Calculated properties

Crystal  Space group  Case  Functional  Result  experimental value
Nb8Mo6FeNi  Fmmm, orthorhombic  -  r2SCAN  lattice constant a 6.418 Å; lattice constant b 8.984 Å; lattice constant c 17.90 Å; density 9.226 g/cm³; mean distance to the nearest neighbour 2.713 Å; shortest distance from Ni to its first shell of neighbours 2.721 Å  -
NaLi4CrO4  Pmmn, orthorhombic  -  PBE+U  lattice constant a 6.539 Å; lattice constant b 7.419 Å; lattice constant c 4.666 Å  -
K2CuAuCl6  I4/mmm, tetragonal  (001)-plane biaxial strain: +1.5%  HSE06  lattice constant a 7.276 Å; lattice constant c 10.63 Å; density 3.252 g/cm³; mean distance to the nearest neighbour 2.536 Å; shortest distance from K to its first shell of neighbours 3.674 Å; longest distance from K to its first shell of neighbours 3.709 Å  -
BaAl2SnO6  P4/mmm, tetragonal  -  r2SCAN  lattice constant a 3.801 Å; lattice constant c 7.379 Å; density 6.323 g/cm³; mean distance to the nearest neighbour 2.005 Å; shortest distance from O to its first shell of neighbours 1.778 Å; longest distance from O to its first shell of neighbours 1.912 Å  -
K2HfTaO6  P4/mmm, tetragonal  -  PBEsol  lattice constant a 5.743 Å; lattice constant c 4.059 Å; density 6.618 g/cm³; mean distance to the nearest neighbour 2.172 Å  -
Hf2OCl5  I4/mmm, tetragonal  (001)-plane biaxial strain: +1%  r2SCAN  lattice constant a 7.069 Å; lattice constant c 8.900 Å; density 4.109 g/cm³; mean distance to the nearest neighbour 2.297 Å; shortest distance from O to its first shell of neighbours 1.930 Å; longest distance from O to its first shell of neighbours 1.930 Å  -
silica  P21, monoclinic  -  r2SCAN  lattice constant a 4.944 Å; lattice constant b 8.212 Å; lattice constant c 5.061 Å; density 2.224 g/cm³; mean distance to the nearest neighbour 1.608 Å; β of the conventional cell 119.2 °  SiO2 (low-tridymite): density = 2.26 g/cm³ (298 K)
ordered Cd0.5Hg0.5S0.25Te0.75  P3m1, trigonal  (0001)-plane biaxial strain: +1%  r2SCAN  lattice constant a 4.577 Å; lattice constant c 14.70 Å; density 6.480 g/cm³; mean distance to the nearest neighbour 2.742 Å; shortest distance from Hg to its first shell of neighbours 2.715 Å; longest distance from Hg to its first shell of neighbours 2.853 Å  -